Relaxed structures from a DFT study of these cases:
- a C vacancy with added H near the interface of SiO2 on the polar faces of 4H-SiC
- a C vacancy near the interface of SiO2 on the polar faces of 4H-SiC

They can include metastable forms and reference structures, such as a clean host or a free molecule. Learned potentials proposed many of the starting structures, and made any amorphous part.

A periodic cell (C90H9O63Si120, charge -3), relaxed in r2SCAN:
282
Lattice="11.0972 0 0 -0.4268 11.089 0 -0.8096 0.6209 25.9901" pbc="T T T"
C 4.054 4.642 0.495
C 4.927 1.639 0.635
C 3.163 7.633 0.618
C 7.953 1.046 0.729
C 1.878 2.387 0.744
C 0.965 5.306 0.718
C 6.151 6.869 0.69
C 8.268 9.034 0.694
C 2.311 10.567 0.746
C 10.843 0.116 0.753
C 10.005 3.058 0.771
C 7.025 3.895 0.765
C 9.175 6.072 0.804
C 0.175 8.295 0.79
C 5.297 9.822 0.772
Si 3.617 2.902 1.234
Si 2.746 5.86 1.172
Si 5.732 5.135 1.296
Si 4.871 8.093 1.336
Si 1.887 8.825 1.343
Si 7.024 10.327 1.278
Si 1.452 0.668 1.378
Si 6.59 2.181 1.35
Si 0.598 3.583 1.379
Si 8.728 4.324 1.389
Si -0.233 6.591 1.432
Si 7.846 7.327 1.354
Si 9.976 9.505 1.38
Si 4.028 11.048 1.363
Si 9.624 1.371 1.494
C 3.612 2.906 3.145
C 2.744 5.853 3.107
C 1.46 0.674 3.246
C 6.587 2.156 3.223
C 0.607 3.613 3.242
C 8.727 4.362 3.25
C 5.721 5.119 3.182
C 7.868 7.326 3.225
C 4.872 8.079 3.207
C 1.898 8.813 3.219
C 7.026 10.319 3.186
C 4.028 11.042 3.229
C 9.594 1.393 3.318
C -0.23 6.578 3.275
C 9.992 9.527 3.25
Si 5.303 3.393 3.846
Si 2.328 4.136 3.815
Si 4.442 6.348 3.828
Si 6.584 8.578 3.848
Si 6.162 0.437 3.874
Si 3.177 1.184 3.86
Si 0.202 1.901 3.924
Si 8.291 2.638 3.897
Si 10.438 4.849 3.893
Si 7.432 5.6 3.86
Si 1.489 7.079 3.853
Si 9.575 7.81 3.895
Si 3.6 9.313 3.874
Si 0.612 10.033 3.886
Si 8.718 10.758 3.908
C 3.175 1.18 5.74
C 5.306 3.39 5.723
C 2.327 4.142 5.695
C 7.437 5.603 5.736
C 4.448 6.351 5.717
C 1.486 7.082 5.734
C 6.584 8.574 5.735
C 3.601 9.312 5.75
C 6.161 0.426 5.751
C 0.193 1.903 5.784
C 8.291 2.638 5.759
C 10.436 4.857 5.756
C 9.578 7.814 5.765
C 0.615 10.035 5.765
C 8.716 10.761 5.777
Si 1.48 0.677 6.414
Si 9.57 1.405 6.404
Si 6.571 2.149 6.407
Si 3.599 2.908 6.381
Si 0.637 3.637 6.385
Si 8.723 4.365 6.383
Si 5.723 5.114 6.37
Si 2.755 5.848 6.385
Si -0.221 6.583 6.381
Si 7.858 7.333 6.379
Si 4.875 8.076 6.389
Si 1.904 8.805 6.402
Si 10.005 9.54 6.414
Si 7.003 10.291 6.42
Si 4.027 11.043 6.422
C 3.581 2.922 8.21
C 0.637 3.635 8.246
C 8.733 4.366 8.242
C 5.726 5.118 8.231
C -0.215 6.586 8.244
C 7.859 7.339 8.242
C 1.477 0.674 8.28
C 9.57 1.397 8.262
C 6.571 2.148 8.253
C 2.754 5.853 8.264
C 4.883 8.073 8.269
C 1.902 8.8 8.276
C 10.007 9.541 8.284
C 7.003 10.294 8.296
C 4.018 11.035 8.283
Si 9.162 6.114 8.842
Si 1.925 2.411 8.931
Si 10.041 3.112 8.863
Si 6.99 3.858 8.855
Si 4.027 4.601 8.922
Si 1.058 5.344 8.916
Si 6.156 6.83 8.906
Si 3.186 7.567 8.929
Si 0.199 8.303 8.914
Si 8.286 9.059 8.921
Si 2.336 10.531 8.936
Si -0.66 11.278 8.924
Si 7.848 0.945 8.954
Si 5.285 9.812 8.958
Si 4.834 1.705 9.077
H 5.582 1.009 10.486
C 10.075 3.095 10.716
C 7.025 3.865 10.688
C 9.177 6.116 10.686
C 1.943 2.394 10.811
C 4.055 4.585 10.799
C 1.066 5.332 10.816
C 6.174 6.819 10.796
C 3.195 7.548 10.827
C 0.195 8.28 10.797
C 8.297 9.046 10.806
C 2.308 10.485 10.806
C -0.653 11.269 10.807
C 7.896 0.939 10.854
C 5.295 9.771 10.852
Si 8.745 4.341 11.117
Si 3.928 2.59 11.308
Si 1.507 0.681 11.402
Si 0.664 3.59 11.447
Si 5.767 5.058 11.382
Si 2.801 5.789 11.444
Si -0.242 6.548 11.4
Si 7.885 7.294 11.393
Si 1.911 8.789 11.423
Si 10.021 9.541 11.398
Si 7.004 10.298 11.443
Si 9.591 1.424 11.455
Si 6.461 2.174 11.462
Si 4.904 8.061 11.468
Si 4 11.135 11.494
C 8.762 4.323 12.844
C 1.505 0.664 13.279
C 5.832 5.057 13.285
C -0.264 6.521 13.305
C 7.916 7.261 13.295
C 1.892 8.775 13.305
C 10.029 9.547 13.274
C 7.033 10.268 13.343
C 9.612 1.441 13.437
C 0.595 3.61 13.412
C 2.803 5.831 13.359
C 4.93 8.031 13.421
C 6.663 2.16 13.465
C 4.032 10.941 13.47
C 3.616 2.897 13.573
Si 7.654 5.419 13.807
Si 9.615 7.8 13.847
Si 8.37 2.857 13.899
Si 10.226 4.775 13.856
Si 4.567 6.271 13.918
Si 1.449 7.046 13.892
Si 0.638 10.033 13.882
Si 8.741 10.774 13.925
Si 6.175 0.417 13.976
Si 3.204 1.145 13.982
Si 0.251 1.861 13.983
Si 5.357 3.377 13.984
Si 2.301 4.144 14.032
Si 6.669 8.516 13.961
Si 3.575 9.208 14.037
C 8.77 4.418 15.165
H 1.291 7.114 15.343
O 9.553 7.937 15.491
O 0.661 10.182 15.547
O 2.968 0.972 15.633
O 5.588 3.633 15.639
O 4.768 6.153 15.574
O 6.996 8.551 15.613
O 8.748 10.515 15.574
O 5.658 11.457 15.617
O 0.429 1.639 15.67
O 1.979 4.489 15.669
O 3.323 8.892 15.673
Si 8.496 9.001 16.117
Si 1.532 0.519 16.211
H 8.759 4.478 16.251
Si 5.191 4.907 16.525
Si 6.217 0.736 17.148
H 10.4 1.714 17.056
Si 2.404 5.108 17.09
Si 3.079 8.216 17.118
O 2.44 6.725 17.169
O 7.434 1.781 17.341
O 3.886 4.545 17.431
O 6.256 5.306 17.69
O 8.75 8.955 17.702
O 4.882 1.456 17.756
O 4.539 8.166 17.819
O 1.205 11.486 17.833
O 10.024 1.555 17.94
O 6.069 10.42 17.936
O 2.102 9.083 18.098
O 1.505 4.555 18.336
Si 8.609 2.154 18.372
O 8.711 3.773 18.545
O 8.944 6.483 18.721
Si 5.569 9.06 18.657
Si 8.385 7.994 18.933
Si 1.482 10.318 18.931
Si 4.559 2.21 19.148
O 6.777 8.069 19.078
O 2.994 2.579 19.322
Si 5.863 5.042 19.265
O 5.481 3.483 19.448
Si 8.682 5.079 19.495
Si 1.882 3.691 19.654
O 0.072 10.011 19.664
O 8.181 1.448 19.775
H 4.816 5.925 19.772
O 4.841 9.524 20.019
O 0.523 2.995 20.212
O 7.212 5.233 20.157
O 2.501 10.674 20.175
O 4.983 1.151 20.293
O 9.046 8.592 20.276
O 9.786 4.871 20.659
Si 4.054 10.758 20.672
Si 10.091 9.692 20.815
O 2.427 4.645 20.887
Si 8.671 1.166 21.275
Si -0.525 3.606 21.297
O 9.256 10.986 21.323
O 9.52 2.475 21.738
O 1.043 6.7 21.751
O -0.239 9.028 22.082
O 7.346 0.935 22.204
Si 1.645 5.249 22.176
O 4.507 10.677 22.232
O 0.4 4.224 22.503
Si 0.188 7.638 22.758
Si 5.615 11.534 23.063
O 9.956 6.798 23.196
O 2.525 5.519 23.507
O 5.218 1.59 23.821
O 1.14 7.915 24.043
O 8.827 4.462 24.086
O 4.096 3.709 24.213
O 9.76 2.039 24.313
O 5.07 6.001 24.298
O 3.927 8.19 24.26
O 6.664 8.261 24.269
O 2.369 10.118 24.32
O 8.7 10.386 24.325
O 6.156 10.665 24.3
O -0.007 11.251 24.323
O 2.623 1.583 24.351
Si 9.58 5.88 24.469
Si 3.671 5.184 24.612
Si 4.071 2.213 24.751
Si 5.312 7.522 24.822
Si 2.434 8.567 24.769
Si 7.308 9.682 24.839
Si 1.492 11.326 24.902
Si 9.626 11.634 24.889
Si 8.791 3.128 25.045
O 7.438 2.147 25.313
O -0.102 5.677 25.273
O 8.531 6.765 25.34
H 0.986 3.018 25.639
H 6.248 4.502 25.662
H -0.657 8.872 25.686
H 4.458 10.453 25.67

A periodic cell (C90H9O63Si120, charge -2, net moment 1 μB), relaxed in r2SCAN:
282
Lattice="11.0972 0 0 -0.4268 11.089 0 -0.8096 0.6209 25.9901" pbc="T T T"
C 4.061 4.632 0.495
C 4.931 1.631 0.633
C 3.17 7.621 0.616
C 10.851 0.105 0.748
C 7.962 1.036 0.722
C 1.885 2.377 0.743
C 0.972 5.296 0.718
C 6.159 6.859 0.685
C 8.276 9.022 0.688
C 2.317 10.555 0.743
C 10.014 3.047 0.77
C 7.034 3.886 0.76
C 9.183 6.063 0.801
C 0.182 8.284 0.788
C 5.304 9.811 0.767
Si 3.624 2.894 1.229
Si 2.754 5.85 1.168
Si 6.598 2.171 1.338
Si 5.74 5.126 1.288
Si 7.854 7.317 1.347
Si 4.879 8.081 1.327
Si 1.893 8.813 1.336
Si 7.034 10.316 1.265
Si 1.459 0.656 1.371
Si 0.606 3.573 1.377
Si 8.738 4.315 1.381
Si -0.225 6.581 1.429
Si 9.983 9.494 1.372
Si 4.034 11.037 1.353
Si 9.634 1.359 1.484
C 3.62 2.895 3.145
C 2.752 5.841 3.111
C 1.468 0.663 3.243
C 6.598 2.147 3.216
C 0.618 3.604 3.246
C 8.738 4.355 3.244
C 5.73 5.109 3.179
C 7.877 7.316 3.223
C 4.881 8.066 3.201
C 1.903 8.8 3.216
C 10 9.516 3.247
C 7.037 10.307 3.176
C 4.035 11.03 3.223
C 9.607 1.381 3.311
C -0.221 6.568 3.277
Si 3.185 1.173 3.849
Si 5.311 3.384 3.834
Si 2.339 4.124 3.815
Si 4.45 6.336 3.823
Si 6.592 8.567 3.837
Si 6.173 0.424 3.852
Si 0.213 1.891 3.918
Si 8.307 2.63 3.876
Si 10.448 4.84 3.89
Si 7.44 5.59 3.853
Si 1.497 7.068 3.851
Si 9.583 7.8 3.89
Si 3.606 9.298 3.857
Si 0.62 10.022 3.879
Si 8.727 10.747 3.897
C 6.173 0.413 5.73
C 3.184 1.168 5.737
C 8.314 2.633 5.737
C 5.316 3.379 5.72
C 2.34 4.126 5.711
C 7.444 5.593 5.736
C 4.456 6.338 5.719
C 1.494 7.07 5.739
C 6.591 8.563 5.729
C 3.606 9.291 5.735
C 0.205 1.893 5.784
C 10.447 4.847 5.76
C 9.585 7.804 5.765
C 0.623 10.026 5.766
C 8.725 10.753 5.771
Si 1.487 0.667 6.411
Si 9.582 1.396 6.392
Si 6.605 2.141 6.351
Si 3.611 2.892 6.375
Si 0.645 3.625 6.389
Si 8.733 4.358 6.375
Si 5.731 5.104 6.368
Si 2.765 5.838 6.388
Si -0.214 6.574 6.38
Si 7.864 7.324 6.373
Si 4.884 8.063 6.379
Si 1.91 8.794 6.396
Si 10.011 9.53 6.408
Si 7.013 10.279 6.403
Si 4.036 11.015 6.375
C 6.614 2.138 8.19
C 3.606 2.89 8.245
C 8.737 4.358 8.24
C 5.729 5.106 8.241
C -0.211 6.579 8.248
C 7.861 7.332 8.241
C 4.028 10.998 8.239
C 1.484 0.669 8.288
C 9.58 1.393 8.256
C 0.651 3.624 8.258
C 2.764 5.834 8.277
C 4.886 8.063 8.265
C 1.908 8.793 8.277
C 10.01 9.536 8.283
C 7.01 10.286 8.284
Si 4.898 1.643 8.834
Si 9.162 6.11 8.842
Si 7.865 0.933 8.932
Si 10.043 3.109 8.864
Si 6.998 3.85 8.852
Si 4.038 4.587 8.939
Si 1.058 5.341 8.922
Si 6.158 6.826 8.905
Si 3.188 7.56 8.929
Si 0.198 8.3 8.914
Si 8.288 9.052 8.916
Si 5.297 9.795 8.94
Si 2.336 10.523 8.938
Si -0.66 11.271 8.922
Si 1.925 2.397 8.954
H 5.378 1.825 10.314
C 10.052 3.104 10.719
C 7.01 3.862 10.694
C 9.163 6.123 10.688
C 7.869 0.948 10.835
C 1.909 2.405 10.844
C 4.044 4.557 10.83
C 1.054 5.339 10.825
C 6.153 6.832 10.798
C 3.186 7.554 10.828
C 0.184 8.29 10.798
C 8.278 9.056 10.804
C 5.275 9.828 10.831
C 2.298 10.502 10.811
C -0.677 11.277 10.808
Si 8.729 4.352 11.126
Si 1.474 0.676 11.415
Si 5.764 5.065 11.397
Si -0.257 6.56 11.404
Si 7.871 7.304 11.395
Si 1.896 8.8 11.425
Si 10.003 9.547 11.401
Si 6.985 10.316 11.438
Si 9.567 1.436 11.456
Si 6.512 2.185 11.541
Si 0.623 3.609 11.463
Si 2.781 5.801 11.458
Si 4.885 8.095 11.465
Si 3.974 11.186 11.526
Si 3.737 2.707 11.57
C 8.744 4.339 12.855
C 1.482 0.676 13.288
C 5.817 5.075 13.295
C -0.281 6.539 13.307
C 7.899 7.277 13.295
C 1.875 8.793 13.307
C 10.011 9.561 13.275
C 7.012 10.287 13.335
C 9.59 1.455 13.436
C 0.569 3.626 13.424
C 2.785 5.849 13.37
C 4.913 8.057 13.416
C 6.66 2.184 13.506
C 4.005 10.968 13.482
C 3.576 2.92 13.572
Si 7.641 5.441 13.819
Si 8.367 2.882 13.93
Si 10.207 4.801 13.867
Si 4.551 6.297 13.926
Si 1.428 7.069 13.898
Si 9.595 7.817 13.852
Si 0.616 10.045 13.893
Si 8.721 10.787 13.929
Si 6.158 0.432 13.985
Si 3.17 1.146 14.011
Si 0.226 1.873 13.993
Si 5.35 3.403 14.002
Si 6.654 8.535 13.961
Si 3.554 9.226 14.045
Si 2.255 4.182 14.062
C 8.762 4.448 15.18
H 1.271 7.135 15.348
O 9.534 7.952 15.493
O 6.065 0.372 15.621
O 5.528 3.651 15.649
O 4.757 6.18 15.575
O 6.978 8.567 15.608
O 0.648 10.2 15.553
O 8.727 10.527 15.574
O 2.936 1.012 15.653
O 0.402 1.653 15.673
O 1.955 4.508 15.688
O 3.308 8.914 15.673
Si 8.476 9.014 16.126
Si 1.502 0.537 16.233
H 8.756 4.514 16.265
Si 5.166 4.938 16.54
H 10.376 1.738 17.068
Si 2.377 5.139 17.113
Si 3.066 8.24 17.125
Si 6.207 0.738 17.157
O 2.411 6.754 17.163
O 7.421 1.789 17.338
O 3.862 4.585 17.443
O 6.243 5.323 17.691
O 8.729 8.963 17.707
O 4.869 1.451 17.761
O 4.528 8.175 17.814
O 1.179 11.505 17.847
O 10.004 1.559 17.947
O 6.067 10.42 17.934
O 2.096 9.115 18.097
Si 8.59 2.163 18.379
O 1.482 4.576 18.351
O 8.696 3.783 18.54
O 8.93 6.491 18.721
Si 5.556 9.066 18.662
Si 8.369 8 18.942
Si 1.466 10.335 18.946
O 6.761 8.072 19.084
Si 4.548 2.217 19.15
O 2.983 2.594 19.306
Si 5.857 5.05 19.273
O 5.476 3.489 19.431
Si 8.675 5.086 19.497
Si 1.872 3.699 19.661
O 0.056 10.012 19.665
O 8.162 1.456 19.779
H 4.807 5.929 19.781
O 4.818 9.539 20.012
O 0.517 2.996 20.216
O 7.205 5.238 20.161
O 2.483 10.691 20.187
O 4.966 1.165 20.303
O 9.029 8.599 20.282
O 9.783 4.877 20.655
Si 4.039 10.771 20.68
Si 10.078 9.697 20.821
O 2.425 4.646 20.892
Si 8.662 1.173 21.278
Si -0.532 3.612 21.3
O 9.249 10.995 21.324
O 9.508 2.485 21.738
O 1.046 6.705 21.75
O -0.247 9.03 22.084
O 7.342 0.936 22.208
Si 1.642 5.253 22.179
O 4.501 10.679 22.235
O 0.394 4.232 22.504
Si 0.187 7.641 22.756
Si 5.615 11.528 23.067
O 9.96 6.794 23.195
O 2.523 5.522 23.51
O 5.225 1.582 23.833
O 1.138 7.917 24.043
O 8.834 4.456 24.087
O 4.088 3.7 24.208
O 9.774 2.031 24.309
O 5.076 5.987 24.297
O 3.933 8.177 24.257
O 6.672 8.247 24.263
O 2.384 10.11 24.321
O 8.705 10.377 24.319
O 6.158 10.651 24.297
O -0.001 11.233 24.319
O 2.623 1.575 24.35
Si 9.588 5.874 24.465
Si 3.673 5.178 24.606
Si 4.07 2.207 24.747
Si 5.319 7.51 24.813
Si 2.44 8.557 24.763
Si 7.314 9.67 24.83
Si 1.498 11.313 24.896
Si 9.634 11.622 24.88
Si 8.803 3.119 25.039
O 7.452 2.135 25.309
O -0.094 5.667 25.274
O 8.543 6.761 25.339
H 0.993 3.01 25.639
H 6.256 4.496 25.656
H -0.65 8.858 25.683
H 4.463 10.442 25.666

A periodic cell (C90H9O63Si120, charge -2, net moment 1 μB), relaxed in r2SCAN:
282
Lattice="11.0972 0 0 -0.4268 11.089 0 -0.8096 0.6209 25.9901" pbc="T T T"
C 4.065 4.629 0.495
C 4.935 1.627 0.634
C 3.174 7.618 0.616
C 10.855 0.101 0.748
C 7.965 1.033 0.722
C 1.889 2.374 0.744
C 0.976 5.293 0.718
C 6.163 6.855 0.686
C 8.28 9.019 0.688
C 2.321 10.552 0.743
C 10.018 3.044 0.77
C 7.037 3.883 0.761
C 9.187 6.06 0.802
C 0.186 8.28 0.788
C 5.308 9.808 0.768
Si 3.628 2.89 1.229
Si 2.757 5.846 1.168
Si 6.601 2.168 1.339
Si 5.744 5.122 1.289
Si 7.858 7.313 1.348
Si 4.883 8.077 1.327
Si 1.897 8.81 1.336
Si 7.037 10.312 1.266
Si 1.463 0.653 1.371
Si 0.61 3.57 1.377
Si 8.741 4.312 1.381
Si -0.222 6.577 1.43
Si 9.987 9.49 1.373
Si 4.038 11.034 1.353
Si 9.637 1.356 1.485
C 3.623 2.892 3.146
C 2.755 5.838 3.111
C 1.472 0.66 3.244
C 6.601 2.144 3.217
C 0.622 3.6 3.246
C 8.742 4.352 3.245
C 5.734 5.105 3.18
C 7.88 7.312 3.223
C 4.885 8.062 3.202
C 1.907 8.797 3.216
C 10.004 9.513 3.248
C 7.04 10.303 3.177
C 4.039 11.027 3.223
C 9.61 1.378 3.312
C -0.217 6.565 3.277
Si 3.188 1.17 3.85
Si 5.315 3.38 3.835
Si 2.342 4.121 3.816
Si 4.454 6.333 3.823
Si 6.596 8.564 3.838
Si 6.176 0.421 3.853
Si 0.216 1.887 3.918
Si 8.31 2.627 3.878
Si 10.451 4.836 3.89
Si 7.443 5.587 3.854
Si 1.501 7.065 3.851
Si 9.586 7.797 3.89
Si 3.61 9.294 3.857
Si 0.624 10.019 3.88
Si 8.731 10.744 3.897
C 6.176 0.41 5.731
C 3.187 1.165 5.738
C 8.317 2.629 5.739
C 5.319 3.375 5.721
C 2.344 4.123 5.711
C 7.447 5.589 5.737
C 4.46 6.335 5.719
C 1.498 7.066 5.739
C 6.595 8.559 5.73
C 3.61 9.287 5.735
C 0.209 1.89 5.784
C 10.451 4.844 5.76
C 9.589 7.801 5.765
C 0.626 10.023 5.766
C 8.729 10.75 5.771
Si 1.491 0.663 6.411
Si 9.586 1.392 6.392
Si 6.607 2.137 6.354
Si 3.615 2.888 6.376
Si 0.648 3.622 6.388
Si 8.736 4.354 6.376
Si 5.734 5.1 6.369
Si 2.768 5.834 6.388
Si -0.211 6.571 6.38
Si 7.868 7.32 6.373
Si 4.887 8.06 6.379
Si 1.914 8.791 6.396
Si 10.015 9.527 6.408
Si 7.017 10.276 6.403
Si 4.04 11.012 6.376
C 6.615 2.133 8.194
C 3.609 2.888 8.245
C 8.74 4.354 8.241
C 5.732 5.102 8.241
C -0.208 6.576 8.248
C 7.864 7.328 8.241
C 4.031 10.994 8.238
C 1.488 0.666 8.288
C 9.585 1.39 8.256
C 0.654 3.621 8.258
C 2.767 5.832 8.277
C 4.89 8.06 8.265
C 1.911 8.79 8.277
C 10.014 9.533 8.283
C 7.014 10.282 8.284
Si 4.897 1.638 8.849
Si 9.165 6.106 8.842
Si 7.87 0.93 8.932
Si 10.047 3.105 8.864
Si 7 3.845 8.852
Si 4.041 4.584 8.938
Si 1.062 5.337 8.921
Si 6.162 6.823 8.905
Si 3.192 7.557 8.929
Si 0.203 8.297 8.914
Si 8.293 9.048 8.916
Si 5.301 9.794 8.939
Si 2.341 10.52 8.937
Si -0.655 11.267 8.922
Si 1.928 2.394 8.953
H 5.426 1.765 10.333
C 10.055 3.1 10.719
C 7.012 3.855 10.695
C 9.167 6.118 10.688
C 7.887 0.94 10.836
C 1.908 2.402 10.844
C 4.047 4.554 10.829
C 1.058 5.336 10.825
C 6.157 6.829 10.797
C 3.191 7.552 10.828
C 0.189 8.287 10.798
C 8.283 9.05 10.804
C 5.28 9.829 10.831
C 2.305 10.501 10.811
C -0.669 11.272 10.807
Si 8.732 4.347 11.126
Si 1.479 0.671 11.415
Si 5.767 5.06 11.397
Si -0.253 6.557 11.404
Si 7.875 7.299 11.395
Si 1.901 8.798 11.425
Si 10.008 9.543 11.401
Si 6.993 10.311 11.438
Si 9.578 1.43 11.456
Si 6.533 2.17 11.538
Si 0.625 3.607 11.463
Si 2.786 5.798 11.458
Si 4.89 8.094 11.465
Si 3.981 11.187 11.524
Si 3.73 2.702 11.559
C 8.748 4.335 12.854
C 1.487 0.673 13.289
C 5.82 5.071 13.294
C -0.277 6.535 13.307
C 7.903 7.273 13.295
C 1.879 8.79 13.307
C 10.015 9.557 13.275
C 7.017 10.283 13.336
C 9.595 1.452 13.437
C 0.573 3.623 13.424
C 2.789 5.846 13.369
C 4.917 8.054 13.416
C 6.665 2.18 13.502
C 4.01 10.966 13.48
C 3.58 2.916 13.566
Si 7.645 5.437 13.818
Si 8.371 2.879 13.929
Si 10.21 4.797 13.867
Si 4.556 6.294 13.925
Si 1.432 7.065 13.898
Si 9.6 7.813 13.852
Si 0.621 10.041 13.894
Si 8.726 10.783 13.93
Si 6.163 0.428 13.985
Si 3.174 1.144 14.011
Si 0.231 1.87 13.994
Si 5.353 3.399 13.998
Si 6.658 8.531 13.962
Si 3.558 9.223 14.044
Si 2.26 4.178 14.061
C 8.765 4.444 15.18
H 1.275 7.132 15.348
O 9.539 7.948 15.493
O 5.53 3.645 15.645
O 4.763 6.175 15.575
O 6.983 8.564 15.609
O 0.654 10.197 15.554
O 8.732 10.523 15.574
O 5.643 11.458 15.621
O 2.941 1.01 15.653
O 0.407 1.65 15.674
O 1.961 4.504 15.686
O 3.313 8.911 15.673
Si 8.481 9.01 16.126
Si 1.507 0.534 16.233
H 8.759 4.51 16.265
Si 5.171 4.932 16.538
H 10.381 1.734 17.069
Si 2.382 5.134 17.112
Si 3.07 8.237 17.125
Si 6.212 0.733 17.157
O 2.417 6.75 17.163
O 7.425 1.786 17.338
O 3.867 4.58 17.442
O 6.249 5.316 17.689
O 8.735 8.959 17.707
O 4.873 1.445 17.762
O 4.533 8.173 17.814
O 1.185 11.502 17.847
O 10.008 1.552 17.948
O 6.074 10.415 17.932
O 2.099 9.11 18.096
O 1.487 4.572 18.35
Si 8.595 2.158 18.379
O 8.702 3.778 18.539
O 8.936 6.486 18.719
Si 5.562 9.062 18.661
Si 8.375 7.994 18.941
Si 1.47 10.33 18.946
O 6.766 8.067 19.082
Si 4.553 2.212 19.151
O 2.988 2.59 19.305
Si 5.862 5.045 19.27
O 5.481 3.483 19.429
Si 8.681 5.081 19.496
Si 1.877 3.695 19.66
O 0.061 10.009 19.666
O 8.165 1.452 19.779
H 4.812 5.924 19.777
O 4.825 9.536 20.012
O 0.521 2.992 20.215
O 7.21 5.233 20.159
O 2.489 10.685 20.186
O 4.969 1.161 20.304
O 9.036 8.593 20.282
O 9.787 4.872 20.655
Si 4.044 10.766 20.68
Si 10.083 9.692 20.821
O 2.43 4.642 20.892
Si 8.665 1.169 21.278
Si -0.527 3.607 21.3
O 9.251 10.989 21.323
O 9.513 2.479 21.738
O 1.05 6.701 21.75
O -0.242 9.026 22.084
O 7.346 0.932 22.209
Si 1.646 5.249 22.179
O 4.506 10.674 22.235
O 0.399 4.227 22.504
Si 0.192 7.637 22.756
Si 5.62 11.524 23.067
O 9.964 6.791 23.195
O 2.527 5.517 23.51
O 5.228 1.578 23.831
O 1.143 7.913 24.043
O 8.838 4.453 24.087
O 4.094 3.697 24.209
O 9.777 2.028 24.31
O 5.08 5.985 24.297
O 3.937 8.174 24.258
O 6.676 8.244 24.264
O 2.387 10.107 24.321
O 8.709 10.374 24.319
O 6.162 10.649 24.299
O 0.003 11.23 24.319
O 2.627 1.572 24.351
Si 9.592 5.871 24.466
Si 3.677 5.174 24.607
Si 4.074 2.203 24.748
Si 5.323 7.507 24.814
Si 2.444 8.554 24.764
Si 7.318 9.666 24.831
Si 1.502 11.311 24.897
Si 9.637 11.619 24.881
Si 8.806 3.116 25.039
O 7.455 2.132 25.31
O -0.09 5.664 25.274
O 8.546 6.758 25.34
H 0.997 3.006 25.639
H 6.26 4.493 25.657
H -0.646 8.854 25.683
H 4.467 10.438 25.666
